Calculated properties

bare RuAl(110), surface Ru atom (bonded to H, 6 Al and 4 Ru, and to Si of the adsorbate; 0.1 Å above the adsorbate-free surface's top heavy atom) beside reacted SiHMe3 (split into C2H6Si (on Ru), H (on Ru) and CH3 (on Ru)), coverage 1.00 per nm² by PBEsol ΔSCF on r2SCAN+rVV10 geometries (remark: its lab check passed, but had no case like this; other products may be lower) => ΔBE(Ru 3d5/2) vs. the substrate peak 0.33 eV